{"formula": "rutile SnO2", "sg": "P42/mnm", "case": "S on O's site, charge +1, spin 1/2, about C2v symmetry, nucleus: Sn with 5 O at 1.96 to 2.10 Å and 1 S at 2.40 Å, 2.4 Å from the atom with the most spin, mean of 2 alike", "xc": "r²SCAN on HSE06 geometries", "remark": "this charge is never the stable one; the isotropic part lacks core polarization", "¹¹⁹Sn isotropic hyperfine parameter [MHz]": 126, "anisotropic ¹¹⁹Sn hyperfine coupling constant b (A∥ = a + 2b) [MHz]": 5.54}